DFT results

[HSE06] Si3N4 on the polar faces of GaN, Ga atom (bonded to 3 N at 1.86 to 1.87 Å; 2.4 Å from the defect's centre; 5.8 Å into the GaN from the interface at the Ga face (0001) of GaN) at an N vacancy (charge +3; 6.0 Å into the GaN from the interface at the N face (000-1) of GaN) in a stack (remark: one small model of the interface): intrinsic-atomic-orbital (IAO) charge of Ga (ground state) = 0.88 e
[HSE06] amorphous SiO2 on amorphous InGaZnO4, Ga atom (bonded to 3 O at 1.80 to 1.83 Å and 1 F at 1.91 Å; bonded to the added F; 5.8 Å into the amorphous InGaZnO4 from the interface) at an O vacancy with added F (charge +1; 6.4 Å into the amorphous InGaZnO4 from the interface) in a stack (remark: one small model of the interface): intrinsic-atomic-orbital (IAO) charge of Ga (ground state) = 1.07 e
[HSE06] coherent epitaxial film of Al₀.₂₅Ga₀.₇₅N on the (0001) surface of GaN, Ga atom (bonded to 1 H at 1.68 Å and 3 N at 1.91 to 1.93 Å; bonded to the added H; 0.9 Å into the GaN from the interface at the Ga face (0001) of GaN) at an N vacancy with added H (charge 0; 0.9 Å into the GaN from the interface at the Ga face (0001) of GaN) in a stack (remark: one small model of the interface; the alloy is an ordered stand-in): intrinsic-atomic-orbital (IAO) charge of Ga (ground state) = 0.79 e
[HSE06] amorphous In₃GaZn₂O₈ with an amorphous Al₂O₃ overlayer, Ga atom (bonded to 4 O at 1.83 to 1.87 Å; 2.6 Å from the defect's centre; 6.1 Å into the amorphous In3GaZn2O8 from the interface) at an O vacancy (charge 0; 6.8 Å into the amorphous In3GaZn2O8 from the interface) in a stack (remark: one small model of the interface; includes a wider rearrangement of the stack; atoms move off their sites): intrinsic-atomic-orbital (IAO) charge of Ga (ground state) = 1.03 e